Computed values

Si2H6* → SiH3SiH2* + H* on Co/Si-terminated CoSi(100) with 1.9 (EtCp) per nm² already adsorbed (A = 1.56 nm²) was studied in rev-vdW-DF2 (remark: this method missed its lab check on clean surfaces' barriers), where its reverse activation barrier from the separately adsorbed products equals 0.67 eV and its E_TS − E(gas-phase reactant) equals -2.13 eV.
Within rev-vdW-DF2, HI* dissociation into H* and I* on Cl-precovered, Si-terminated tetragonal WSi2(112) (4.8 Cl/nm²) (A = 1.24 nm²) (remark: this method missed its lab check on clean surfaces' barriers; the surface itself rearranges; the layer rearranges into a higher form than its reference, and a lower one may exist) is found to have a reverse activation barrier from the separately adsorbed products of 1.27 eV.
the reaction AlH(CH3)2* → AlH(CH3)* + CH3* on Al-terminated Al3Ti(110) precovered with 10.0 Cl per nm² (1.4 nm² cell) was studied in rev-vdW-DF2 (remark: this method missed its lab check on clean surfaces' barriers; the surface itself rearranges; the layer rearranges into a lower form than its reference; an adsorbed state may be short-lived; the layer has a lower arrangement that the search missed; may include a further rebuilding of the surface; only an estimate, as no saddle converged), where its reverse activation barrier from the separately adsorbed products equals 0.11 eV.
Within r2SCAN+rVV10//rev-vdW-DF2, the reaction SiH3CH3* → CH3* + SiH3* on Si-terminated tetragonal MoSi2(112) precovered with 16.9 F per nm² (1.24 nm² cell) (remark: the same calculation in rev-vdW-DF2 missed its lab check on clean surfaces' barriers; the surface itself rearranges; the layer rearranges into a higher form than its reference, and a lower one may exist; the layer has a lower arrangement that the search missed; may include a further rebuilding of the surface) is found to have a reverse activation barrier from the separately adsorbed products of 2.79 eV.